DFT results

Crystal; Case; Functional; Remark; Gibbs energy of activation at 25 °C taken as the largest increase from the reactants or any preceding minimum [kJ mol⁻¹]
the aqueous cleavage of the Sn-O bond of Sn(OH)3-OSn(OH)3 (a cluster model of SnO2) by HF; 1 further explicit water, etchant at 1 mol/L, an alternative to the lowest path found, a path on which the metal first binds the new group; PBE0-D3(BJ)/SMD//B3LYP-D4; "this method missed its lab check; the metal has fewer neighbors than in many solids, so may react far more easily than its film; the metal may hold too few waters; ωB97M-V's barriers on metals are below measured ones; forms with a further bridge, which can be much lower, were left out"; 47.4